Simulation summary

Q: What does one-shot HSE06 on r2SCAN+rVV10 orbitals and geometries give for a freestanding HfO$_{2}$ thin film with (111) surfaces and 5 cation layers derived from the cubic P$\bar{4}$3m structure (at +1.5% biaxial strain, bare, held to its symmetry) (remark: not checked against measurements; keeps its phase only while its symmetry is held)?
A: The specific surface energy (mean of both faces, relative to the equally strained crystal) is 1.3 J/m² and the energy above the unstrained bulk P21/c phase is 556.1 meV per cation.

Task: estimate the PBEsol on r2SCAN+rVV10 geometries result for an unsupported 6-cation-layer Hf$_{0.5}$Zr$_{0.5}$O$_{2}$ (110) slab cleaved from the tetragonal P42/nmc phase (3.6 x 3.6 x 5.2 Å reference cell for hkl, interleaved Hf and Zr planes, top and bottom surfaces each with 1 NH$_{3}$ adsorbed per 26 Å² cell) (remark: not checked against measurements; it may have no barrier to the lower form; only metastable).
Answer: specific surface energy (mean of both faces, relative to the crystal and free NH3 at 0 K) 1.1 J/m², energy measured from the monoclinic (P21/c) bulk and a reservoir of free NH$_{3}$ at 0 K 410.0 meV per cation and average adsorption energy E$_{ads}$ per NH$_{3}$ molecule, referenced to the clean slab (negative if favourable) -1.228 eV

Q: What does rev-vdW-DF2 give for the (310) facet of Cu-Al compound CuAl$_{2}$ (I4/mcm) (outer planes as cut: Cu2/Al/Al/Al at depths of 0.0/0.3/0.4/1.6 Å, axes: 6.0 × 6.0 × 4.9 Å) (remark: not checked against measurements)?
A: The specific surface energy (at mid-range chemical potentials) is 1.6 J/m², the specific surface energy (Al-poor limit) is 1.6 J/m² and the specific surface energy (Al-rich limit) is 1.6 J/m².

Q: What does r2SCAN on r2SCAN+rVV10 geometries give for an unsupported w-AlN(11$\bar{2}$0) film (P6_3mc, 10 cation layers) (-2% in-plane biaxial strain, unpassivated) (remark: not checked against measurements)?
A: The specific surface energy (mean of both faces, relative to the equally strained crystal) is 2.7 J/m², the energy relative to the bulk wurtzite (P63mc) phase without strain is 451.0 meV per cation, the energy of the equally strained crystal that it was cut from relative to the bulk wurtzite (P63mc) phase without strain is 24.7 meV per cation and the magnitude of the vacuum-level offset between the two faces is 0.00 eV.

Task: estimate the r2SCAN on r2SCAN+rVV10 geometries result for a free-standing (100) film of 5 cation layers cut from monoclinic (P21/c) ZrO2 (bare) (remark: not checked against measurements).
Answer: specific surface energy (mean of both faces) 2.0 J/m², relative energy with the bulk monoclinic (P21/c) phase set to zero 674.9 meV per cation and magnitude of the vacuum-level offset between the two faces 0.27 eV

Q: What does r2SCAN+rVV10 on rescaled PBEsol geometries give for the (11 $\bar{1}$ 1) free surface of Al (Fm$\bar{3}$m) (unreconstructed (100) vicinal) (remark: not checked against measurements)?
A: The specific surface energy is 1.3 J/m².

Task: estimate the RPBE on rescaled PBEsol geometries result for the (5 5 $\bar{2}$) free surface of W (Im$\bar{3}$m) (unreconstructed (110) vicinal) (remark: not checked against measurements).
Answer: specific surface energy 3.4 J/m²

Task: estimate the optB88-vdW//rev-vdW-DF2 result for the (331) surface of NiSi2 (Fm-3m) (outer planes as cut: Si/Ni/Si/Si at depths of 0.0/0.3/0.6/1.2 Å) (remark: not checked against measurements; in this method the crystal is unstable against its neighbouring phases).
Answer: specific surface energy 1.2 J/m²

Task: estimate the r2SCAN on r2SCAN+rVV10 geometries result for a free-standing (001) film of 6 cation layers cut from anatase (I41/amd) TiO2 (2×2 cell, with 3 HCl taken up on each face per 57 Å² cell) (remark: not checked against measurements).
Answer: specific surface energy (mean of both faces, relative to the crystal and free HCl at 0 K) 0.1 J/m² and average adsorption energy E$_{ads}$ per HCl molecule, referenced to the clean slab (negative if favourable) -1.322 eV

Q: What does optB88-vdW//rev-vdW-DF2 give for the (110) facet of MoSi$_{2}$ (molybdenum silicide) (I4/mmm) (axes: 3.2 × 3.2 × 7.9 Å) (remark: not checked against measurements)?
A: The specific surface energy is 2.2 J/m².

Task: estimate the r2SCAN+rVV10 result for an unsupported w-ZnO(10$\bar{1}$0) film (P6_3mc, 6 cation layers) (-2% in-plane biaxial strain, unpassivated) (remark: not checked against measurements).
Answer: specific surface energy (mean of both faces, relative to the equally strained crystal) 1.4 J/m², energy relative to the bulk wurtzite (P63mc) phase without strain 245.9 meV per cation, energy of the equally strained crystal that it was cut from relative to the bulk wurtzite (P63mc) phase without strain 10.4 meV per cation and magnitude of the vacuum-level offset between the two faces 0.02 eV

Q: What does optB88-vdW//rev-vdW-DF2 give for the (101) surface of NbAl3 (I4/mmm) (outer planes as cut: Al/Al/Nb/Al at depths of 0.0/0.9/1.8/2.6 Å, axes: 3.8 × 3.8 × 8.6 Å) (remark: not checked against measurements)?
A: The specific surface energy (at mid-range chemical potentials) is 1.9 J/m².

Q: What does optB88-vdW//rev-vdW-DF2 give for the (311) surface of PtAl2 (Fm-3m) (outer planes as cut: Al/Al/Pt/Al at depths of 0.0/0.9/1.3/1.8 Å) (remark: not checked against measurements)?
A: The specific surface energy (at mid-range chemical potentials) is 1.5 J/m².

Task: estimate the LDA on r2SCAN+rVV10 geometries result for an unsupported w-GaN(11$\bar{2}$0) film (P6_3mc, 10 cation layers) (H$_{2}$O coverage of 4 per 29 Å² on each side) (remark: the same calculation in r2SCAN+rVV10 missed its lab check).
Answer: specific surface energy (mean of both faces, relative to the crystal and free H2O at 0 K) -1.9 J/m² and average adsorption energy E$_{ads}$ per H$_{2}$O molecule, referenced to the clean slab (negative if favourable) -1.780 eV

Q: What does RPBE//rev-vdW-DF2 give for the (221) facet of CoSi$_{2}$ (cobalt silicide) (Fm$\bar{3}$m) (outer planes as cut: Si2/Co/Si2/Co at depths of 0.0/0.4/0.9/1.3 Å) (remark: not checked against measurements)?
A: The specific surface energy (at mid-range chemical potentials) is 1.6 J/m².

Task: estimate the optB88-vdW//rev-vdW-DF2 result for the (100) facet of RuSi (ruthenium silicide) (Pm$\bar{3}$m) (outer planes as cut: Ru/Si/Ru/Si at depths of 0.0/1.5/2.9/4.4 Å) (remark: not checked against measurements).
Answer: specific surface energy (at mid-range chemical potentials) 2.9 J/m²

Q: What does one-shot HSE06 on r2SCAN+rVV10 orbitals and geometries give for a free-standing (01-12) film of 3 cation layers cut from α (corundum, R-3c) Al2O3 (indexed on a 4.8 × 4.8 × 13.0 Å cell, bare) (remark: not checked against measurements)?
A: The specific surface energy (mean of both faces) is 2.1 J/m² and the energy relative to the bulk α (corundum, R-3c) phase is 1067.4 meV per cation.

Task: estimate the GGA-PBEsol result for the (553) facet of Rh (Fm$\bar{3}$m) (unreconstructed (111) vicinal) (remark: not checked against measurements).
Answer: specific surface energy 2.7 J/m²